Computed values

Task: estimate the DFT (r2SCAN) result for an O atom (bonded to 1 In, 1 Ga and 1 Zn; 1.90 Å from the defect) at interstitial H (charge -1; as a hydroxyl; nearest metals Zn at 2.4 Å, Zn at 2.5 Å, Zn at 2.6 Å, In at 3.1 Å and Ga at 3.3 Å) in reduced-density amorphous InGaZnO4 (ρ = 5.24 g cm⁻³) (remark: not checked against measurements; a learned potential made the glass; metals trap two of the electrons, and in HSE06 such forms are almost never as stable as charge +1; includes a lasting rearrangement of the glass; without the cell's charged background, about 0.2 eV higher per unit of positive charge; with the core hole its sign may differ).
Answer: initial-state O 1s binding energy relative to the average for oxygen in the defect-free film -0.25 eV and defect-induced initial-state shift in the O 1s binding energy of the same atom 0.37 eV